Computed values

When Mn2 Pd1 Zn1 [P4/mmm] ((001) plane strained biaxially by +2.4%) is calculated with PBE (remark: not the ground state), the strain perpendicular to the (001) plane is -3.088 %.
We ran LDA on theta-CuGa2 [P4/mmm] (+4.5% biaxial strain in the (001) plane) and found that its strain perpendicular to the (001) plane is -2.889 %.
When Ge1 Si2 Sn1 [P-4m2] ((001) plane strained biaxially by +1%) is calculated with PBEsol, the strain perpendicular to the (001) plane is -0.832 %.
We ran PBEsol on Hf1 O8 Zr3 [P-4m2] ((001) plane strained biaxially by +0.5%) and found that its strain perpendicular to the (001) plane is -0.203 %.